DFT results

1. Al(CH3)ClF/RuAl(100) (Al-terminated): rev-vdW-DF2 smallest bond length between Al of the adsorbate and Ru of the surface 2.57 Å, d_min(Al_ads-Al_surf) 2.70 Å, smallest bond length between Cl of the adsorbate and Al of the surface 2.41 Å, smallest bond length between F of the adsorbate and Al of the surface 1.87 Å, intramolecular Al–C bond length of the adsorbed species 1.97 Å, intramolecular C–H bond length of the adsorbed species 1.10 Å
2. clean tungsten (110) surface, reaction C4H7O* + H2O → butanal + OH* at a full inhibitor layer of butanal (bound by butanal → C4H7O* + ½ H2; 4.0 per nm²), 1.48 nm² supercell, gas pressure 10 Pa: transition-state theory on optB88-vdW//r2SCAN+rVV10 (remark: r2SCAN+rVV10 missed its lab check on layers' densities and losses; a higher saddle may lie on the way) Arrhenius E_a of the reaction from the adsorbed state at 250 °C 1.33 eV, base-10 logarithm of the unimolecular rate constant from the adsorbed state in s⁻¹ at 250 °C 0.3, log10 of the reverse rate constant in s⁻¹ at 250 °C 3.3, log10 of the reaction probability at 250 °C -11.7
3. wurtzite GaN [P63mc], Na on Ga's site, charge 0, spin 1, about Cs symmetry, nucleus: Ga with 4 N at 1.89 to 1.98 Å, 4.8 Å from the atom with the most spin, mean of 3 alike: DD-PBE0 on HSE06 geometries ⁶⁹Ga quadrupole coupling constant -18.5 MHz, spin-up minus spin-down electron count in the atom's Voronoi cell 0.000 electrons
4. SiO2/Si(110) stack, O atom (bonded to 2 Si at 1.64 to 1.66 Å with an angle of 130°; 2.5 Å from the defect's centre; 0.9 Å into the amorphous SiO2 from the interface) at interstitial H (charge +1; 1.2 Å into the Si from the interface) in a stack: HSE06 ΔSCF (remark: atoms' shifts narrowly missed their lab check; one small model of the interface; includes a wider rearrangement of the stack) O 1s core-level shift with respect to the mean binding energy in the interior of a-SiO2 without the defect -0.01 eV
5. amorphous SiO2 film surface with an areal OH density of 4.1/nm², reaction [C4H9O3P]H* + Ru(EtCp)(dmpd) → [C4H9O3P]Ru(EtCp)* + Hdmpd (Ru(EtCp)(dmpd) = (2,4-dimethylpentadienyl)(ethylcyclopentadienyl)ruthenium) at a full inhibitor layer of butylphosphonic acid (bound by BuPO3H2 + OH* → PC4H10O3* + H2O; 3.4 per nm²), 1.45 nm² supercell, gas pressure 10 Pa: transition-state theory on r2SCAN+rVV10 (remark: not checked against measurements; a higher saddle may lie on the way; an unconfirmed saddle; one patch of a glass that a learned potential made; the product can fall back, so it assumes a further step that takes 1 s; the separated products may be too high; the slab has a lower form; with estimated vibrations) base-10 logarithm of the per-site net rate in s⁻¹ at 150 °C, assuming no competing reactions -11.3, base-10 logarithm of the per-site net rate in s⁻¹ at 250 °C, assuming no competing reactions -10.0, base-10 logarithm of the per-site net rate in s⁻¹ at 350 °C, assuming no competing reactions -9.4
6. SiFI2* → SiI2* + F* on the Si-terminated NbSi2(10-12) surface: harmonic transition-state theory on rev-vdW-DF2 (remark: this method missed its lab check on barriers; the surface itself rearranges) log10 of the site-normalized backward rate constant in s⁻¹ at unit coverages, 300 °C 8.5
7. O-vacancy defect near the interface of an amorphous Al2O3 film on amorphous InGa3Zn2O8, site with 1 Ga and 2 Zn neighbors in amorphous InGa3Zn2O8, 2.6 Å away from interface 1: TASK (remark: one site in one model; the glass itself may hold the carrier; includes a wider rearrangement of the stack; not converged with the cell's size; a lower structure may be missing; the same calculation in HSE06 missed its lab check) thermodynamic charge-state transition energy (+2/0) measured from the valence band top of amorphous InGa3Zn2O8 2.00 eV
8. bare m-ZrO2(-111) surface, surface Zr atom (bonded to 6 O, and to N of the adsorbate; 1.3 Å below the adsorbate-free surface's top heavy atom; one of 2 alike) beside reacted SiMe3(NHSiMe3) (split into C3H9Si (on O) and C3H10NSi (on Zr)), adsorbed at a surface density of 0.75 × 10¹⁴ per cm²: PBEsol ΔSCF on r2SCAN+rVV10 geometries (remark: its lab check passed, but had no case like this; its calibration, in a metal, may not carry over; other products may be lower; less sure for a transition metal in a compound) Zr 3d5/2 BE (vs. E_vac of the adsorbate-free surface, one-point calibration to experiment) 186.37 eV
9. ZnTe [F-43m], Re on Zn's site: DD-RSH-CAM q_min (lowest stable charge state) -2 e
10. Si(110) with each topmost Si atom capped by a single H, band of the Si-H stretch of SiH bonded to three Si (one mode per cell) at the reacting site before the step Si-H* + HfCl4 → Si-HfCl3* + HCl, cell area 1.3 nm²: r2SCAN+rVV10 d_avg of the bonds involved in the stretching mode 1.495 Å, longitudinal interatomic force constant (Cartesian IFC) of the bond 15.8 eV/Å²
11. otherwise bare Si(001)-2×1 with a single-atomic-layer Ge termination, reaction SiHCl* → SiH* + Cl* (decomposition of an adsorbed fragment; the group's Cl moves to a surface Ge atom that is three or more bonds from its site) bridging neighbouring atoms of two dimers in one row (Ge and Ge), 2.36 nm² surface cell: transition-state theory on HSE06-D3(BJ)//r2SCAN+rVV10 (remark: r2SCAN+rVV10 missed its lab check on barriers; a state with two lone dangling bonds may have a lower, spin-polarized form) lg(k/s⁻¹), path start → TS, at 400 °C 5.2, lg(k/s⁻¹), path start → TS, at 600 °C 6.9, lg(k/s⁻¹), path start → TS, at 800 °C 8.1, lg(k/s⁻¹), path start → TS, at 1000 °C 8.8
12. the aqueous cleavage of the Si-O bond of Si(OH)2F-OH by H3PO4, 3 further explicit waters, etchant at 1 mol/L, associative path: ωB97M-V/C-PCM//B3LYP-D4 (remark: this method missed its lab check; in ωB97M-V/SMD it lies below a neighboring minimum, so is no barrier from that side) ΔG(separated reactants → TS2) at 25 °C (H transfer) 19.8 kJ mol⁻¹
13. SiH2Cl* → SiHCl* + H* on Co/Si-terminated CoSi(100): harmonic transition-state theory on rev-vdW-DF2 (remark: this method missed its lab check on barriers) log10 of the forward rate constant in s⁻¹ at 200 °C 10.8, log10 of the forward rate constant in s⁻¹ at 300 °C 11.3, log10 of the forward rate constant in s⁻¹ at 400 °C 11.7
14. amorphous Al2O3 film surface with an areal OH density of 7.2/nm², tetrakis(dimethylamido)hafnium adsorbed on a full inhibitor layer of acetylacetone (enol) (bound by Hacac + OH* → C5H7O2* + H2O; 3.6 per nm²), 1.11 nm² supercell, gas pressure 10 Pa: transition-state theory on optB88-vdW//r2SCAN+rVV10 (remark: not checked against measurements; one patch of a glass that a learned potential made; the slab has a lower form; with estimated vibrations) common logarithm of the fraction of sites occupied by the intact molecule at equilibrium at 250 °C, disregarding reactions -10.3
15. adsorbed N(CH3)2 on Ru(0001): rev-vdW-DF2 q_ads (Bader) -0.29 e, adsorption-induced work function change at a coverage of one adsorbate per 1.02 nm² -0.83 eV, maximum harmonic vibrational wavenumber of the adsorbate 2955 cm⁻¹
16. near-interface Si dangling bond backed by three O, SiO2 on Si0.75Ge0.25(001) strained to Si, 3.6 Å into the amorphous SiO2 from interface 2, total charge 0, reaction: Si-F + H2O → Si-OH + HF: r²SCAN (remark: one path at one site in one model; the products have a lower arrangement; not checked against measurements) final-state energy minus the summed energies of the separate neutral passivated site and gas-phase H2O molecule 0.38 eV
17. B3V2 [#63], (011) single crystal, in-plane transport perpendicular to [100], fully diffuse surface scattering (p = 0): r2SCAN + a Boltzmann size-effect model (remark: not checked against measurements; its bulk resistivity comes from a calculation that missed its lab check) electrical resistivity at T = 295 K for a square cross-section interconnect line with 5 nm width 42.8 μΩ·cm, electrical resistivity at T = 295 K for a square cross-section interconnect line with 10 nm width 29.5 μΩ·cm, electrical resistivity at T = 295 K for a square cross-section interconnect line with 20 nm width 22.7 μΩ·cm
18. dissociative electron attachment to gas-phase GeBrI2 yielding Br⁻ and GeI2: ωB97M-V//ωB97X-D3(BJ) (remark: not checked against measurements) thermochemical reaction threshold ΔE(0 K) -1.66 eV
19. neutral B atom interacting with a neutral Tc atom in vacuum, lowest electronic state found, relative to the separated-atom limit: scalar-relativistic MP2 (remark: not checked against measurements) interaction potential at an internuclear distance of 0.125 Å 9915.8 eV, interaction potential at an internuclear distance of 0.15 Å 7165.9 eV, interaction potential at an internuclear distance of 0.2 Å 4204.2 eV, interaction potential at an internuclear distance of 0.25 Å 2722.0 eV, interaction potential at an internuclear distance of 0.3 Å 1816.1 eV, interaction potential at an internuclear distance of 0.35 Å 1238.9 eV
20. OSG (SiCOH) with a Si-CH2-Si to Si-O-Si ratio of 1:3 (Si32C16O48H32 cell), reaction Si-C + H2 → Si-H + H-C of one molecule with one Si-C bond, site selected as typical, Si–C distance 1.87 Å, first shell of 1 O and 3 C for the attacked Si, 2 H and 2 Si for the leaving C, Si–C–neighbor angles 109°, 110°, 116°: PBE0-D3(BJ) on r2SCAN+rVV10 geometries (remark: the same calculation in r2SCAN+rVV10 missed its lab check on reaction energies; the glass is a bond-switching model) reaction energy relative to the gas-phase molecule and the pristine glass (negative = exothermic) 0.36 eV
21. low-k organosilicate glass (SiCOH) with a 1:3 CH3:Si ratio (Si30C10O55H30 supercell), one triplet O2 molecule, closest guest–host pair O···H at 2.32 Å, in one cell's bottleneck centred 1.66 Å from the nearest atom of the glass without the guest: r2SCAN+rVV10 (remark: not checked against measurements; the glass is a bond-switching model; the search can miss sites where the gas takes an electron or reacts; what the saddle joins is unconfirmed; the top is approximate, as no saddle converged) percolation barrier for permeation through the glass, measured from the free gas 0.25 eV, diffusion energy barrier ΔE_diff (top of the easiest pathway through the glass, with the lowest-energy site as zero) 0.50 eV, permeation-barrier zero-point correction ΔE_ZPE 0.04 eV
22. wurtzite Al0.67Sc0.33N containing 2.08 at.% boron relative to total cations, zero stress, single Al31Sc16BN48 SQS, monodomain state: GGA-PBEsol (remark: the same calculation in r2SCAN+rVV10 missed its lab check) d33 31.9 pm/V, d31 -11.5 pm/V, d15 -2.5 pm/V, d33,f of a substrate-clamped film along the c axis 15.44 pm/V
23. rutile O2Sn [#136], N_O center, ground-state structure at each charge state q: DD-r2SCAN (remark: the supercell may bias an open shell's anisotropy; not checked against measurements) dE_f/dε for biaxial strain in the (001) plane, tension positive, q = 0 -53 meV/%, strain derivative of the defect formation energy under uniaxial tension along [100], charge state 0 -10 meV/%
24. dissociative (e,2e) reaction of gas-phase GaFI leading to neutral GaF and the I⁺ ion: PBE0-D3(BJ)//ωB97X-D3(BJ) (remark: not checked against measurements) thermochemical reaction threshold ΔE(0 K) 11.25 eV